ZnEt2 adsorbed on bare β-Si3N4(10-10), coverage 0.76 per nm², reacted: split into ZnC2H5 (on N) and C2H5 (on Si), 1 Zn-C bond opened by ωB97M-V//r2SCAN+rVV10 (remark: not checked against measurements; other products may be lower) -> reactive adsorption energy from the gas (negative if exothermic) -5.29 eV
nickel monosilicide (space group Pnma), interstitial H paired with As substituting for Si, MnP-structured host, 96-site supercell, separation 5.14 Å, disjoint first-neighbour shells, local environment of H: 3 Ni, 2 Si by PBEsol on rescaled r2SCAN geometries (remark: not checked against measurements) -> binding energy (positive if they attract) -0.015 eV
Rh(100) with adsorbed CF3C(O)CCOH by detailed balance with unit sticking on r2SCAN+rVV10//rev-vdW-DF2 (remark: the same calculation in rev-vdW-DF2 missed its lab check on binding energies) -> log10 of the desorption rate constant in s⁻¹ (200 °C) -34.6, log10 of the desorption rate constant in s⁻¹ (300 °C) -25.0, log10 of the desorption rate constant in s⁻¹ (400 °C) -18.4
zinc-blende GeSi, Cr substitutional on Ge, ordered cell, 1 × 10²⁰ defects per cm³, each with charge -1 and 3 unpaired electrons, no phonon scattering by free carriers by PBEsol (partly with r2SCAN force constants) + T-matrix and Boltzmann transport (remark: the same calculation in r2SCAN missed its lab check on dopants that give free carriers; leaves out scattering by the defect's spin or reorientation; rough, as its electronic state depends on the k-points; the real, disordered material conducts heat much less well) -> lattice thermal conductivity at 300 K (with only the defect's mass change) 98.5 W/(m K), lattice thermal conductivity at 300 K (with only the defect's force-constant change) 23.7 W/(m K)